At the harmonic transition-state theory on optB88-vdW//rev-vdW-DF2 level, the reaction Al(CH3)3* → Al(CH3)2* + CH3* on Al-terminated Al3Ti(110) precovered with 15.0 F per nm² (1.4 nm² cell) (remark: the same calculation in rev-vdW-DF2 missed its lab check on clean surfaces' barriers; the layer has a lower arrangement that the search missed; the saddle has no imaginary mode on a rigid slab; the surface itself rearranges; may include a further rebuilding of the surface; any barrier to entering the layer is left out; the saddle is mainly another motion than the bond's breaking) shows a common logarithm of the reaction probability per surface collision from the gas phase at 300 °C, layer blocking not included of -3.5.